Simulation summary

- trigonal SnSeTe (space group P3m1, trigonal), uniaxial strain ∥ [1-100]: -2.25%, transverse dimensions constant: PBE+D3(BJ) average nearest-neighbour interatomic distance 2.856 Å, distance from tellurium to the closest atom in its first coordination shell 2.942 Å, distance from tellurium to the furthest atom in its first coordination sphere 3.221 Å
- rutile tin dioxide, ε_biax = +2% in the (001) plane, all other strains zero: PBE average nearest-neighbour interatomic distance 2.104 Å, distance from tin to the closest atom in its first coordination shell 2.104 Å, distance from tin to the furthest atom in its first coordination sphere 2.144 Å
- monoclinic Ag5MnV (space group Cm, monoclinic), sheared by +3.38% between the [010] and [001] axes: PBEsol (remark: not the ground state) average nearest-neighbour interatomic distance 2.759 Å, distance from vanadium to the closest atom in its first coordination shell 2.755 Å, distance from vanadium to the furthest atom in its first coordination sphere 2.910 Å
- monoclinic ordered Hf0.5Zr0.5O2 (space group P21, monoclinic), ε_biax = -3.6% in the (001) plane, all other strains zero: PBEsol average nearest-neighbour interatomic distance 2.026 Å, distance from oxygen to the closest atom in its first coordination shell 1.995 Å, distance from oxygen to the furthest atom in its first coordination sphere 2.194 Å
- Ga2AlN3 (space group Cm), +4.5% biaxial strain in the (100) plane, other dimensions held: PBEsol average nearest-neighbour interatomic distance 1.967 Å, distance from gallium to the closest atom in its first coordination shell 1.988 Å, distance from gallium to the furthest atom in its first coordination sphere 2.018 Å
- rhombohedral Bi3SbTe6 (space group R3m, rhombohedral), ε_biax = +1% in the (001) plane, all other strains zero: PBE+D3(BJ) average nearest-neighbour interatomic distance 3.096 Å, distance from antimony to the closest atom in its first coordination shell 3.032 Å, distance from antimony to the furthest atom in its first coordination sphere 3.180 Å
- alpha-molybdenum trioxide (space group Pnma, orthorhombic), sheared by +1.8% between the [010] and [100] axes: rev-vdW-DF2 average nearest-neighbour interatomic distance 1.768 Å, distance from molybdenum to the closest atom in its first coordination shell 1.684 Å, distance from molybdenum to the furthest atom in its first coordination sphere 1.954 Å
- CsMnI3 (space group P63/mmc), -3.6% biaxial strain in the (0001) plane, other dimensions held: r2SCAN average nearest-neighbour interatomic distance 3.106 Å, distance from cesium to the closest atom in its first coordination shell 3.993 Å, distance from cesium to the furthest atom in its first coordination sphere 4.170 Å
- monoclinic ZnCdMgO3 (space group Cm, monoclinic), sheared by +3% between the [010] and [001] axes: PBEsol average nearest-neighbour interatomic distance 2.003 Å, distance from zinc to the closest atom in its first coordination shell 1.962 Å, distance from zinc to the furthest atom in its first coordination sphere 1.991 Å
- La6CdInC2 (space group P4/mmm), +2.4% biaxial strain in the (110) plane, other dimensions held: PBEsol average nearest-neighbour interatomic distance 2.827 Å, distance from cadmium to the closest atom in its first coordination shell 3.652 Å, distance from cadmium to the furthest atom in its first coordination sphere 3.740 Å
- hexagonal tantalum nitride (space group P63mc, hexagonal), in the unit cell of WN: r2SCAN average nearest-neighbour interatomic distance 1.966 Å, average distance from the Ta site to its 4 nearest neighbors 2.056 Å
- In2Os2O7 (space group Fd-3m), on the lattice of Bi2Os2O7: r2SCAN average nearest-neighbour interatomic distance 2.090 Å, average distance from the In site to its 2 nearest neighbors 2.247 Å
- MgZn3O4 (space group Pm), +4.5% shear strain between [100] and [001]: PBE average nearest-neighbour interatomic distance 1.993 Å, distance from oxygen to the closest atom in its first coordination shell 1.977 Å, distance from oxygen to the furthest atom in its first coordination sphere 2.019 Å
- NiAs-type molybdenum mononitride (space group P63/mmc, hexagonal), ε_biax = +1.6% in the (11-20) plane, all other strains zero: PBEsol average nearest-neighbour interatomic distance 2.183 Å, distance from nitrogen to the closest atom in its first coordination shell 2.183 Å, distance from nitrogen to the furthest atom in its first coordination sphere 2.187 Å
- monoclinic In2HgAs2Br2 (space group C2, monoclinic), sheared by +2.25% between the [001] and [010] axes: PBE average nearest-neighbour interatomic distance 2.634 Å, distance from bromine to the closest atom in its first coordination shell 2.710 Å, distance from bromine to the furthest atom in its first coordination sphere 2.876 Å
- tetragonal ordered In0.6Ga0.4As (space group I-4m2, tetragonal), ε_biax = -1.5% in the (100) plane, all other strains zero: PBE average nearest-neighbour interatomic distance 2.564 Å, distance from gallium to the closest atom in its first coordination shell 2.496 Å, distance from gallium to the furthest atom in its first coordination sphere 2.516 Å